Within PBEsol, Cs2AgInBr5Cl (No. 107) (remark: doubtful: the cell and its end members may not have kept one structure) is found to have an energy relative to the composition-weighted average of Cs2AgInBr6 and Cs2AgInCl6 in their Fm-3m forms of 2.697 meV atom⁻¹.